Computed values

the Ge1 Mn1 Ni4 (100) surface (C2/m, #12) (15.0 Å film) was studied in r2SCAN+rVV10, where its net spin moment equals 0.85 μB per atom.

Ge substituting for P (Ge_P) (site 2 of 2) in Ba1 H2 O14 P4 Si1 (P-1, #2) (1 in 8) was studied in DFT-HSE06, where its substitution energy equals 5.30 eV.

Within DFT-HSE06, the Ca1 Co1 F4 (001) surface (I41/a, #88) (5.5 Å film) is found to have a net spin moment of 0.50 μB per atom.

the Ba2 Mo1 O4 (001) surface (I4/mmm, #139) (13.5 Å film) was studied in DFT (LDA), where its work function φ equals 1.19 eV.

Within DFT (LDA), a neutral Sc monovacancy (V_Sc) (next to 2 Al, 4 In and 6 Sc) in Al1 In2 Sc5 (I4/mmm, #139) (32-atom cell, from the pure elements) (remark: doubtful: it includes the strain energy of another functional's geometry) is found to have a ΔEf of 1.80 eV.

Within BLYP, a neutral Mg monovacancy (V_Mg) (site 2 of 3) in Mg5 Sr1 (P4/mmm, #123) (54-atom cell) is found to have a density of states within about 0.4 eV of the Fermi energy of 0.506 states/eV per atom.

Within DFT-PBEsol, the (101) surface of NbSiSb (P4/nmm) (9.9 Å film) is found to have a calculated bandgap energy of 0.00 eV.

Within r2SCAN+rVV10, the (11-20) surface of BaSrCuGe (R3m) (8.6 Å film) is found to have a work function φ of 2.67 eV.